With r2SCAN, we obtain for BaCu2GeS4 [P3121] (temp. 300 K) a frequency below which heat is carried in 100 nm grains (50%) of 40 cm-1 and a frequency below which heat is carried in 100 nm grains (90%) of 62 cm-1.

Calculations on DyCoO3 [Pnma] (at 300 K) with r2SCAN+U yield a frequency below which heat is carried in 100 nm grains (50%) of 87 cm-1 and a frequency below which heat is carried in 100 nm grains (90%) of 301 cm-1.

Calculations on Cs2Ti(IO3)6 [R-3] (at 300 K) with r2SCAN yield a frequency below which heat is carried in 100 nm grains (50%) of 36 cm-1 and a frequency below which heat is carried in 100 nm grains (90%) of 232 cm-1.

Calculations on RbDyO2 [R-3m] (temp. 300 K) with r2SCAN yield a frequency below which heat is carried in 100 nm grains (50%) of 93 cm-1 and a frequency below which heat is carried in 100 nm grains (90%) of 174 cm-1.